{"compound": "ordered Nb2Te0.25S0.75", "space_group": "I4mm", "method": "r2SCAN+D3(BJ)", "E_f [eV per atom]": -0.70}
{"compound": "Y2PdAg", "space_group": "P4/mmm", "method": "DFT (LDA)", "E_f [eV per atom]": -0.63}
{"compound": "FeAgO4", "space_group": "I-4", "method": "DFT-PBEsol", "remark": "doubtful", "E_f [eV per atom]": -0.57}
{"compound": "AuAg2In", "space_group": "I4/mmm", "method": "DFT-PBEsol", "E_f [eV per atom]": -0.12}
{"compound": "ordered In0.25Ga0.5Al0.25Sb0.25P0.75", "space_group": "Pm", "method": "DFT (LDA)", "remark": "doubtful: it includes the strain energy of another functional's geometry", "E_f [eV per atom]": -0.29}
{"compound": "SbNSe", "space_group": "P2_1/c", "method": "PBEsol+D3(BJ)", "remark": "doubtful: it includes the strain energy of another functional's geometry", "E_f [eV per atom]": 0.05}
{"compound": "MgLaAl2", "space_group": "P4/mmm", "method": "DFT-PBEsol", "E_f [eV per atom]": -0.24}
{"compound": "Ca2ZnAl", "space_group": "Cmcm", "method": "hybrid DFT (HSE06)", "E_f [eV per atom]": -0.21}
{"compound": "K2LiScI6", "space_group": "I4/m", "method": "DFT (r2SCAN)", "E_f [eV per atom]": -1.66}
{"compound": "ZrAuAl", "space_group": "P-6m2", "method": "hybrid DFT (HSE06)", "E_f [eV per atom]": -0.68}
{"compound": "In5AlSb6", "space_group": "P3m1", "method": "DFT (LDA)", "remark": "doubtful: it includes the strain energy of another functional's geometry", "E_f [eV per atom]": -0.10}
{"compound": "Mg3Hg3S4Se2", "space_group": "P4mm", "method": "DFT (r2SCAN)", "E_f [eV per atom]": -0.79}
{"compound": "CsGeF3", "space_group": "R3c", "method": "DFT (r2SCAN)", "E_f [eV per atom]": -2.63}
{"compound": "MgSnO3", "space_group": "R-3c", "method": "RPA@r2SCAN", "remark": "doubtful: it includes the strain energy of another functional's geometry", "E_f [eV per atom]": -2.28}
{"compound": "Ag2GeSe2Te", "space_group": "Cmc2_1", "method": "PET-OMat-S (machine-learned potential)", "E_f [eV per atom]": -0.16}
{"compound": "Y2HfN3", "space_group": "I4/mmm", "method": "hybrid DFT (HSE06)", "E_f [eV per atom]": -1.81}
{"compound": "VNbN2", "space_group": "Pmm2", "method": "hybrid DFT (HSE06)", "remark": "doubtful: it includes the strain energy of another functional's geometry", "E_f [eV per atom]": -1.23}
{"compound": "ordered In0.25Al0.5Ga0.25P0.5Sb0.5", "space_group": "Pm", "method": "MS0", "E_f [eV per atom]": -0.32}
{"compound": "RuRhPtAl3", "space_group": "Amm2", "method": "DFT-PBEsol", "E_f [eV per atom]": -0.97}
{"compound": "C2GeSi2", "space_group": "R-3m", "method": "PET-OMAD-S (machine-learned potential)", "E_f [eV per atom]": 0.81}
{"compound": "Ti3TaNb2Mn3Ru3", "space_group": "Cmm2", "method": "SOGGA", "E_f [eV per atom]": -0.43}
{"compound": "Mg3O2Se", "space_group": "Cc", "method": "DFT (r2SCAN)", "E_f [eV per atom]": -2.25}
{"compound": "ordered Ga0.5In0.5AlO3", "space_group": "P-3m1", "method": "DFT-PBEsol", "E_f [eV per atom]": -2.38}
{"compound": "MoPdZn2", "space_group": "P4/mmm", "method": "rVV10", "E_f [eV per atom]": -0.13}